DFT results

At the r2SCAN level, BaGeSi₃O₉ (No. 188) shows a mean Bader basin volume (Ba) of 25.6 Å³, a mean Bader basin volume (Ge) of 5.7 Å³, a mean Bader basin volume (Si) of 2.8 Å³ and a mean Bader basin volume (O) of 15.4 Å³. According to r2SCAN, AuAgSrBa (No. 38) has a mean Bader basin volume (Ba) of 31.0 Å³, a mean Bader basin volume (Sr) of 23.3 Å³, a mean Bader basin volume (Ag) of 36.1 Å³ and a mean Bader basin volume (Au) of 40.4 Å³. According to r2SCAN, ScCrMn (Amm2) has a mean Bader basin volume (Sc) of 12.6 Å³, a mean Bader basin volume (Cr) of 19.9 Å³ and a mean Bader basin volume (Mn) of 20.2 Å³. At the r2SCAN level, TaRhSi (P21/m) shows a mean Bader basin volume (Ta) of 13.8 Å³, a mean Bader basin volume (Rh) of 16.8 Å³ and a mean Bader basin volume (Si) of 13.0 Å³. According to r2SCAN, Ag₂Y₂SeS₃ (No. 8) has a mean Bader basin volume (Ag) of 20.4 Å³, a mean Bader basin volume (Y) of 14.6 Å³, a mean Bader basin volume (Se) of 29.7 Å³ and a mean Bader basin volume (S) of 27.0 Å³. According to r2SCAN+rVV10, C₁₂H₁₉BiN₂O₄S (No. 7) has a mean Bader basin volume (N) of 9.0 Å³, a mean Bader basin volume (H) of 6.7 Å³, a mean Bader basin volume (Bi) of 23.5 Å³, a mean Bader basin volume (C) of 9.9 Å³, a mean Bader basin volume (O) of 16.9 Å³ and a mean Bader basin volume (S) of 3.6 Å³. At the r2SCAN level, AlPtMgLi (No. 216) shows a mean Bader basin volume (Li) of 3.3 Å³, a mean Bader basin volume (Mg) of 5.7 Å³, a mean Bader basin volume (Pt) of 39.5 Å³ and a mean Bader basin volume (Al) of 10.9 Å³. At the r2SCAN+U+rVV10 level, CuAl2Br8 (C2/m) shows a mean Bader basin volume (Cu) of 12.1 Å³, a mean Bader basin volume (Al) of 5.4 Å³ and a mean Bader basin volume (Br) of 38.5 Å³. At the r2SCAN+rVV10 level, Sn₂InCuSe₅ (No. 36) shows a mean Bader basin volume (Cu) of 13.9 Å³, a mean Bader basin volume (In) of 18.6 Å³, a mean Bader basin volume (Sn) of 23.4 Å³ and a mean Bader basin volume (Se) of 30.0 Å³. At the r2SCAN+U level, FeZnMg₁₄O₁₆ (No. 47) shows a mean Bader basin volume (Mg) of 4.5 Å³, a mean Bader basin volume (Zn) of 8.4 Å³, a mean Bader basin volume (Fe) of 9.0 Å³ and a mean Bader basin volume (O) of 13.8 Å³. At the r2SCAN level, InZrPt₂ (No. 59) shows a mean Bader basin volume (Pt) of 21.5 Å³, a mean Bader basin volume (Zr) of 12.8 Å³ and a mean Bader basin volume (In) of 15.7 Å³. According to r2SCAN, HfAu6Zn5 (P2/m) has a mean Bader basin volume (Hf) of 12.8 Å³, a mean Bader basin volume (Au) of 20.8 Å³ and a mean Bader basin volume (Zn) of 11.8 Å³. At the r2SCAN+rVV10 level, Co(C₂H₈N₂)(C₂O₄) (No. 2) shows a mean Bader basin volume (N) of 13.0 Å³, a mean Bader basin volume (H) of 4.8 Å³, a mean Bader basin volume (Co) of 9.7 Å³, a mean Bader basin volume (C) of 6.0 Å³ and a mean Bader basin volume (O) of 15.3 Å³. According to r2SCAN, AlRhCrTi (No. 216) has a mean Bader basin volume (Ti) of 9.7 Å³, a mean Bader basin volume (Cr) of 14.2 Å³, a mean Bader basin volume (Rh) of 24.0 Å³ and a mean Bader basin volume (Al) of 8.2 Å³. According to r2SCAN, IrFeMn₆ (No. 123) has a mean Bader basin volume (Mn) of 12.3 Å³, a mean Bader basin volume (Fe) of 14.2 Å³ and a mean Bader basin volume (Ir) of 20.9 Å³. At the r2SCAN level, MgMnCu4Al2 (I41/amd) shows a mean Bader basin volume (Mg) of 5.2 Å³, a mean Bader basin volume (Mn) of 11.7 Å³, a mean Bader basin volume (Cu) of 17.6 Å³ and a mean Bader basin volume (Al) of 9.8 Å³. According to r2SCAN, Pd₂BaS₄ (No. 11) has a mean Bader basin volume (Ba) of 26.7 Å³, a mean Bader basin volume (Pd) of 19.4 Å³ and a mean Bader basin volume (S) of 23.0 Å³. According to r2SCAN, BaAu4In6 (P-6m2) has a mean Bader basin volume (Ba) of 27.4 Å³, a mean Bader basin volume (Au) of 26.1 Å³ and a mean Bader basin volume (In) of 21.1 Å³. According to r2SCAN, Zn₇Pd₄Ba₃ (No. 12) has a mean Bader basin volume (Ba) of 27.8 Å³, a mean Bader basin volume (Pd) of 24.1 Å³ and a mean Bader basin volume (Zn) of 18.3 Å³. According to r2SCAN, ZnPd₃Ca₂Si₄ (No. 115) has a mean Bader basin volume (Ca) of 13.2 Å³, a mean Bader basin volume (Pd) of 21.9 Å³, a mean Bader basin volume (Zn) of 15.0 Å³ and a mean Bader basin volume (Si) of 16.9 Å³. At the r2SCAN level, Ti2Ni3Zn (P-3m1) shows a mean Bader basin volume (Ti) of 9.6 Å³, a mean Bader basin volume (Ni) of 14.8 Å³ and a mean Bader basin volume (Zn) of 12.7 Å³. At the r2SCAN+rVV10 level, Sr9Sb3N2 (P-3m1) shows a mean Bader basin volume (Sr) of 21.9 Å³, a mean Bader basin volume (Sb) of 58.7 Å³ and a mean Bader basin volume (N) of 19.9 Å³. According to r2SCAN, Ag₂Mo₃O₁₂Se (No. 14) has a mean Bader basin volume (Ag) of 18.0 Å³, a mean Bader basin volume (Mo) of 9.5 Å³, a mean Bader basin volume (Se) of 14.6 Å³ and a mean Bader basin volume (O) of 14.4 Å³. At the r2SCAN+U level, Mn₅P₆O₂₂ (No. 14) shows a mean Bader basin volume (Mn) of 8.7 Å³, a mean Bader basin volume (P) of 2.8 Å³ and a mean Bader basin volume (O) of 15.7 Å³. According to r2SCAN, Nb2Mo4Si5 (Ibam) has a mean Bader basin volume (Nb) of 14.2 Å³, a mean Bader basin volume (Mo) of 14.8 Å³ and a mean Bader basin volume (Si) of 14.6 Å³. At the r2SCAN level, Zn₂HgTeO₆ (No. 15) shows a mean Bader basin volume (Hg) of 21.7 Å³, a mean Bader basin volume (Zn) of 11.7 Å³, a mean Bader basin volume (Te) of 8.6 Å³ and a mean Bader basin volume (O) of 14.4 Å³. According to r2SCAN, MgAs2O6 (P63/mcm) has a mean Bader basin volume (Mg) of 5.5 Å³, a mean Bader basin volume (As) of 5.7 Å³ and a mean Bader basin volume (O) of 12.6 Å³. At the r2SCAN level, Sr2Pd3Ga4Al (P-4m2) shows a mean Bader basin volume (Sr) of 18.5 Å³, a mean Bader basin volume (Pd) of 24.0 Å³, a mean Bader basin volume (Ga) of 19.7 Å³ and a mean Bader basin volume (Al) of 13.5 Å³. According to r2SCAN, Hg₄Pt (No. 229) has a mean Bader basin volume (Pt) of 19.9 Å³ and a mean Bader basin volume (Hg) of 26.0 Å³. At the r2SCAN level, Sc4CoGa (C2/c) shows a mean Bader basin volume (Sc) of 15.0 Å³, a mean Bader basin volume (Co) of 26.2 Å³ and a mean Bader basin volume (Ga) of 37.4 Å³. At the r2SCAN+rVV10 level, PrRbSe₂ (No. 166) shows a mean Bader basin volume (Rb) of 28.7 Å³, a mean Bader basin volume (Pr) of 21.0 Å³ and a mean Bader basin volume (Se) of 40.6 Å³. At the r2SCAN level, SnPt₂BaAs (No. 11) shows a mean Bader basin volume (Ba) of 24.5 Å³, a mean Bader basin volume (Pt) of 24.5 Å³, a mean Bader basin volume (Sn) of 21.4 Å³ and a mean Bader basin volume (As) of 19.3 Å³.